{"formula": "ordered Na0.5Li0.5S", "sg": "P6_3/mmc, no. 194", "case": "-0.8% uniaxial strain along [1-100]", "xc": "PBE", "calculated minimum direct band gap [eV]": 0.839}
{"formula": "ordered Sn0.125Si0.875C", "sg": "Pm, no. 6", "xc": "TPSS", "calculated minimum direct band gap [eV]": 1.535}
{"formula": "α-Bi2SeO5", "sg": "Aem2", "case": "-1.5% biaxial strain in the (100) plane", "xc": "r2SCAN+D4", "calculated minimum direct band gap [eV]": 3.264}
{"formula": "SrCaTi2O6", "sg": "Cmmm", "case": "+2% biaxial strain in the (001) plane, other dimensions held", "xc": "HSE03", "calculated minimum direct band gap [eV]": 3.275}
{"formula": "AlB5P6", "sg": "Cm, no. 8", "xc": "PBE+D3(BJ)", "calculated minimum direct band gap [eV]": 1.433}
{"formula": "ScInN2", "sg": "P4/mmm", "xc": "PBE0", "calculated minimum direct band gap [eV]": 2.441}
{"formula": "ordered In0.5Al0.5P0.5As0.5", "sg": "Pmm2, no. 25", "case": "-0.75% biaxial strain in the (001) plane", "xc": "HSE06@PBE", "calculated minimum direct band gap [eV]": 1.839}
{"formula": "Bi2Mg2Ca", "sg": "P-3m1, no. 164", "case": "-4.5% uniaxial strain along [11-20]", "xc": "WC", "calculated minimum direct band gap [eV]": 0.340}
{"formula": "ZnK4AsP", "sg": "R3m, no. 160", "xc": "r²SCAN", "calculated minimum direct band gap [eV]": 1.283}
{"formula": "ZnTe", "sg": "F-43m, no. 216", "case": "+0.5% biaxial strain in the (110) plane", "xc": "WC", "calculated minimum direct band gap [eV]": 1.137, "experiment": "unstrained ZnTe (F-43m): band gap = 2.26 eV (298 K)"}
{"formula": "TiO2", "sg": "P4_2/mnm, no. 136", "case": "on the lattice of ZrO2", "xc": "PBEsol", "calculated minimum direct band gap [eV]": 1.525, "experiment": "unstrained TiO2 (anatase, I41/amd): smallest direct gap = 3.5 eV"}
{"formula": "antiperovskite Ca3SbN", "case": "-1% uniaxial strain along [110]", "xc": "revPBE", "calculated minimum direct band gap [eV]": 0.356}